[r2SCAN+rVV10] CaY2Bi2 (P4/mbm): absorption of a small sphere in water (400 to 700 nm) = 13 μm²/μm³, absorption of a small sphere in water (700 to 1350 nm) = 5.8 μm²/μm³
[r²SCAN] Ba3YZn4 intermetallic (P4/mmm, no. 123): absorption of a small sphere in water (400 to 700 nm) = 31 μm²/μm³, absorption of a small sphere in water (700 to 1350 nm) = 7.4 μm²/μm³